crystal  space group  system  method  remark  result
Ir atom inserted into amorphous Hf2Si2O5N2  -  for q = -1, averaged over cells with only the lowest-energy site of each counted  r²SCAN  this method missed its lab check; a learned potential made the glass  d_min(Ir–X), X = any neighbouring atom 2.03 angstrom
Ir atom inserted into amorphous Sc2O3  -  for q = -1, averaged over cells with only the lowest-energy site of each counted  r²SCAN  this method missed its lab check; a learned potential made the glass  d_min(Ir–X), X = any neighbouring atom 2.01 angstrom
Al  Fm-3m  Ir on Al's site at the 1/2⟨110⟩ edge dislocation, Burgers vector 1/2⟨110⟩, line along ⟨112⟩, glide plane (111), one defect per 9.8 Å of line  PBEsol  -  distance between Ir and its closest neighboring atom at the core 2.61 angstrom; q_Löwdin(Ir) at the dislocation core 0.26 e; lowest-energy site to core center distance 3.6 angstrom; excess Voronoi volume of its most stable site in the clean dislocation core -2.0 %